First-principles data

Crystal & System & Method & Remark & ¹⁷O QCC (C_Q) [MHz] \\
\hline
gallium zinc oxide (amorphous, 1 Ga per 1 Zn) & O atom (bonded to 1 Ga and 2 Zn; 3.52 Å from the defect) at an O vacancy (charge 0; the missing O was bonded to 2 Ga and 1 Zn; nearest metals Ga at 1.4 Å, Zn at 1.9 Å, Ga at 2.0 Å, Ga at 3.3 Å and Ga at 3.4 Å) & LAK on r2SCAN geometries & such values missed their lab check; a learned potential made the glass & 5.07 \\